Computed values

We ran r2SCAN meta-GGA on Ge4La2Zr3 (P2_1/c) and found that its E_f is -0.94 eV atom⁻¹. We ran r2SCAN meta-GGA on MgSn9Y2 (P4/mmm) and found that its E_f is -0.24 eV atom⁻¹. We ran r2SCAN meta-GGA on P2S6Zr (P4_2/m) and found that its E_f is -0.80 eV atom⁻¹. When AsNiS (P2_1/c) is calculated with r2SCAN meta-GGA, the E_f is -0.37 eV atom⁻¹.